Calculated properties

When polar Pca2₁ Hf0.5Zr0.5O2 containing Sr on 6.25% of cation sites together with compensating O-site vacancies on 3.12% of O sites ((111) film at +2% biaxial strain, one quasi-random Hf15Zr15Sr2O62 cell, uniform polarization reversal with oxygen crossing the cation planes, through Pbcm) is calculated with r2SCAN+rVV10, the mean distance moved by the anions relative to the cations is 0.738 Å and the average effective charge carried by an anion during switching is -2.01 e.
When Ni migration by the interstitial mechanism in zinc-blende GaAs (F-43m) (path: the lowest for long-range travel, charge 0) is calculated with GGA-PBEsol, the migration barrier is 0.37 eV.
When Y at the Zr position in baddeleyite (zirconium oxide) (net spin 2 μB at charge +1 and 1 μB at charge 0, in a metastable form at charge +1) is calculated with HSE (remark: the same atoms are lower as another defect), the configuration-coordinate difference ΔQ between the q = +1 and q = 0 equilibrium geometries is 2.45 amu^½ Å and the ΔR_max between charge states +1 and 0 is 0.15 Å.
When a Ga atom (bonded to 4 O; 2.83 Å from the defect) at interstitial H (charge -1; as a hydroxyl; nearest metals Ga at 2.6 Å, Ga at 2.7 Å, Ga at 2.8 Å, Ga at 2.9 Å and Ga at 3.0 Å) in amorphous indium-gallium oxide (1:5 In:Ga) is calculated with LAK on r2SCAN geometries (remark: such values missed their lab check; a learned potential made the glass; metals trap two of the electrons, and in HSE06 such forms are almost never as stable as charge +1; includes a lasting rearrangement of the glass), the C_Q(⁷¹Ga) is 25.2 MHz.
We ran a mean-field microkinetic model on r2SCAN+rVV10//rev-vdW-DF2 (worse than guessing on published processes) on thermal ALD of RhAl on Al/Rh-terminated RhAl(110) from Rh(C2H4)2Cp, then Al(CH3CH(CH2)CH3)3 (doses: 10 Pa for 2 s then 100 Pa for 10 s, with 5 s purges) (remark: this model missed its lab check; the model has no sink for the precursor's carbon, so any that stays limits growth; no growth of RhAl, with solid C favoured; that may be false, as this functional puts deposition too far uphill; the co-reactant alone keeps depositing its own metal; not yet steady) and found that its net growth per cycle of aluminum at a deposition temperature of 300 °C is 0.81 atoms/nm² and its net growth per cycle of rhodium at a deposition temperature of 300 °C is 0.021 atoms/nm².
When an O atom (bonded to 4 In; to 3 In without the defect; 2.77 Å from the defect) at an O vacancy holding one H (charge +1; as H on metal; the missing O was bonded to 3 In; nearest metals In at 2.0 Å, In at 2.0 Å, In at 2.2 Å, Zn at 3.3 Å and In at 3.6 Å) in amorphous indium-zinc oxide (5:1 In:Zn) is calculated with r²SCAN (remark: such values missed their lab check; a learned potential made the glass; the sign means little, as η is near 1), the ¹⁷O quadrupole coupling constant (C_Q) is -2.35 MHz and the ηQ is 0.99.
We ran HSE06 on r2SCAN geometries on an In atom (bonded to 6 O; 3.50 Å from the defect) at an O vacancy holding one H (charge -1; as H on metal; the missing O was bonded to 3 Ga; nearest metals Ga at 2.0 Å, Ga at 2.0 Å, Ga at 2.6 Å, In at 3.2 Å and Ga at 3.3 Å) in amorphous indium-gallium oxide (1:2 In:Ga) (remark: such values missed their lab check, which had only other elements; a learned potential made the glass; metals trap two of the electrons, and in HSE06 such forms are almost never as stable as charge +1; the sign means little, as η is near 1) and found that its ¹¹⁵In C_Q is -291 MHz.
We ran HSE on Cr on Hf's site in HfZrO4 (Pc) (net spin 1 μB at charge +1 and 2 μB at charge 0) and found that its configuration-coordinate difference ΔQ between the q = +1 and q = 0 equilibrium geometries is 3.21 amu^½ Å and its ΔR_max between charge states +1 and 0 is 0.31 Å.
When RuAl thermal ALD (Ru(acac)3 → AlH(CH3)2) on Al/Ru-terminated RuAl(110) (doses: 10 Pa for 2 s then 100 Pa for 10 s, with 5 s purges, acac: acetylacetonate) is calculated with a mean-field microkinetic model on rev-vdW-DF2 (worse than guessing on published processes) (remark: this model missed its lab check; the precursor already loosens a ligand as it lands; the model has no sink for the precursor's carbon, so any that stays limits growth; the cycles deposit an excess of the co-reactant's metal, with solid C favoured; the co-reactant alone keeps depositing its own metal), the net growth per cycle of aluminum at a deposition temperature of 400 °C is 86 atoms/nm² and the net growth per cycle of ruthenium at a deposition temperature of 400 °C is 0.00 atoms/nm².
When the band of the symmetric stretch of H bonded to B and Mo (mixed with the antisymmetric Mo-B stretch of B bonded to four Mo; antisymmetric stretch of H bonded to B and Mo; the 3rd highest in wavenumber of 3 such; one mode per cell) at the reacting site after the step BH3 → BH2* + H* on bare Mo(110) (1.1 nm² cell) is calculated with GGA-PBEsol (remark: such values missed their lab check in r2SCAN+rVV10; the product may have lower forms), the harmonic wavenumber is 708 1/cm.
We ran r2SCAN molecular dynamics on the recoil ejection of O from the surface of 2×1 reconstructed Si0.5Ge0.5(100) surface, each dimer atom bearing one H, with O added at a density of 3.3 per square nanometre (kick along the outward normal to the O atom, which has 2 O-Si bonds to the surface and lies 1.36 Å below the highest atom, 1.22 nm² cell at 0 K, one trajectory after a recoil of 12.35 eV) and found that its potential energy gain after 58.73 fs is 9.85 eV and its potential energy gain after 80.17 fs is 9.06 eV.
We ran LAK on r2SCAN geometries on an O atom (bonded to 2 Ga and 2 Zn at 1.88 to 2.11 Å) in amorphous Ga-Zn oxide (Ga:Zn = 1:1) (defect-free, quenched sample 4) (remark: such values missed their lab check; a learned potential made the glass) and found that its ¹⁷O quadrupole coupling constant (C_Q) is 2.50 MHz.
We ran BEEF-vdW on rev-vdW-DF2 geometries on an ordered monolayer of the thiol C6H6S (R-SH → RS* + ½ H2, R = phenyl) on bare Re(0001) (remark: not checked against measurements; a small difference, which magnifies errors) and found that its differential reaction energy per molecule from 4.36 to 5.08 molecules/nm² (negative = favorable) is -1.4 eV.
We ran r2SCAN+rVV10 on a 6-atom Co cluster on bare monoclinic WO3(001) (lowest form found, unreacted with the surface) (remark: this method missed its lab check; an atom lies within the surface) and found that its average binding energy per atom of the supported cluster, free-atom reference (positive = bound) is 3.58 eV, its E_frag (4 + 2 atoms, fragments adsorbed) is -0.57 eV and its E_frag (3 + 3 atoms, fragments adsorbed) is -0.64 eV.
When a shorted MIM capacitor with a wurtzite Al0.75Y0.25N(0001) dielectric and Mo(110) electrodes (8 cation planes thick, ordered alloy with zigzag chains of the rarer cation, bcc Mo strained to fit the film, single domain, planes counted from the interface that the polarization points away from) is calculated with r2SCAN+rVV10 (remark: not checked against measurements; the electrode is strained by up to 5.1%; an interface reacted), the cation–anion polar displacement along the film normal in cation plane 1 is 0.60 Å, the cation–anion polar displacement along the film normal in cation plane 2 is 0.59 Å, the cation–anion polar displacement along the film normal in cation plane 3 is 0.59 Å, the cation–anion polar displacement along the film normal in cation plane 4 is 0.59 Å, the cation–anion polar displacement along the film normal in cation plane 5 is 0.59 Å and the cation–anion polar displacement along the film normal in cation plane 6 is 0.60 Å.
We ran RPBE//r2SCAN+rVV10 on the ligand transfer F* + B(CH3)3 → CH3* + BF(CH3)2, which hands CH3 to a top Al atom (originally bonded to 5 F) on 5-coordinate surface site on α-AlF3(01-12) (1.92 nm² cell) (remark: r2SCAN+rVV10 missed its lab check on barriers) and found that its activation energy from the adsorbed state is 0.81 eV, its ETS relative to the separated reactants is 1.06 eV, its reverse barrier height referenced to the adsorbed products is 0.17 eV and its Ea,overall (largest rise from any state to a later one, incl. desorption) is 1.26 eV.
We ran r2SCAN ΔSCF on HSE06 geometries on a Ge atom (bonded to 3 Ge at 2.46 to 2.52 Å; 0.0 Å from the defect's centre; 0.6 Å into the Ge from the interface) at a Ge dangling bond (backed by three Ge) (charge -1; 0.6 Å into the Ge from the interface) in a stack of GeO2/Ge(001) stack (remark: atoms' shifts narrowly missed their lab check; one small model of the interface) and found that its ΔBE (Ge 2p, same atom, with defect minus without) is -0.96 eV.
When Si on Ga's site next to Te on P's site in zinc-blende GaP (F-43m) (charge +1, spin 1/2, about C3v symmetry, nucleus: P with 4 Ga at 2.36 Å, 5.52 Å from the atom with the most spin, mean of 3 alike) is calculated with PBEsol on HSE06 geometries (remark: this charge is never the stable one; the isotropic part lacks core polarization; in a test radical the isotropic part was over 25% off the all-electron value), the A_iso(³¹P) is 49.4 MHz and the axial hyperfine parameter b of phosphorus-31 (with A∥ = a + 2b) is 3.03 MHz.
We ran GGA-PBEsol on antipolar orthorhombic (Pbca) HfO2 doped with 12.5 cat.% Tb, charge-compensated by oxygen vacancies on 3.12% of the O sites (stress-free, one quasi-random Hf28Tb4O62 cell) (remark: not checked against measurements) and found that its E − E_Pca2_1 is -2.4 meV per formula unit.
When polar orthorhombic (Pca21) ZrO2 with Zn on 3.12% of the cation sites and compensating vacancies on 1.56% of the O sites ((111) film at 0% biaxial strain, one quasi-random Zr31ZnO63 cell, uniform polarization reversal with the polar and spacer layers swapping roles) is calculated with r2SCAN+rVV10, the mean distance moved by the anions relative to the cations is 0.545 Å and the average effective charge carried by an anion during switching is -1.97 e.
We ran HSE06 ΔSCF on r2SCAN geometries on Os at the Mg position in magnesia (MgO) (charge 0, atom: Mg with 6 O at 2.10 to 2.11 Å, 3.0 Å from the defect) (remark: such values missed their lab check, which had only other elements; the frozen core may make Mg's shifts 10 to 20% too large) and found that its Mg 2p BE shift vs. pristine crystal is 0.04 eV.
We ran PBE0-D3(BJ) on r2SCAN+rVV10 geometries on the reaction B-O + H2 → B-H + H-O of one molecule with one B-O bond in borosilicate glass with four B to 15 Si (modelled as Si30B8O72) (at one 1.36 Å bond picked as typical, with the attacked B bonded to 3 O, and the leaving O to 1 B and 1 Si at an angle of 125° to the bond) (remark: not checked against measurements; the glass is a bond-switching model) and found that its energy of the pre-reaction complex relative to the gas-phase molecule and the bare glass is -0.14 eV.
We ran HSE06 on r2SCAN geometries on an O atom (bonded to 3 In; 2.32 Å from the defect) at an O vacancy holding two H (charge +2; as one H on metal and a hydroxyl; the missing O was bonded to 4 In; nearest metals In at 2.1 Å, In at 2.1 Å, In at 2.4 Å, In at 2.6 Å and In at 3.5 Å) in In2O3 (amorphous) (remark: such values missed their lab check; a learned potential made the glass) and found that its ¹⁷O quadrupole coupling constant (C_Q) is 5.73 MHz.
When an N dangling bond plus added F (two Si back-bonds) near the Si3N4/GaN polar-face interfaces (2.7 Å into the amorphous Si3N4 from interface 1, the Ga face, (0001), of GaN against Si3N4) is calculated with HISS (remark: one site in one model; the site was built around H, so may be tight; a lower structure may be missing; the passivant doesn't stay bonded at the defect; the defect moves or rebonds away from this site; not checked against measurements), the final-minus-initial energy of the passivation reaction, exchanging atoms with molecular F2, at EF = Ev + Eg/2 of GaN is -1.56 eV and the energy of passivation by HF with release of 1/2 H2 (exothermic if negative), Fermi level at mid-gap of GaN is 1.48 eV.